Compound  System  Functional  Remark  Thermodynamic threshold energy at 0 K [eV]
gas-phase ion-pair formation e⁻ + Al(EtCp)Me → Al(EtCp)⁺ + CH3⁻ + e⁻  -  ωB97M-V//ωB97X-D3(BJ)  not checked against measurements  8.41
the gas-phase dissociative electron attachment e⁻ + Nb(O)Me → NbO⁻ + CH3  -  B2GP-PLYP-D3(BJ)//ωB97X-D3(BJ)  not checked against measurements; spin-contaminated  1.54
gas-phase DEA reaction AlCl2(NC4H8) + e⁻ → AlCl(NC4H8) + Cl⁻  ligand: pyrrolidino  CCSD(T)//ωB97X-D3(BJ)  not checked against measurements  1.58
gas-phase ion-pair formation e⁻ + TiCp2Me2 → TiCp2Me⁺ + CH3⁻ + e⁻  -  B2GP-PLYP-D3(BJ)//ωB97X-D3(BJ)  not checked against measurements  7.97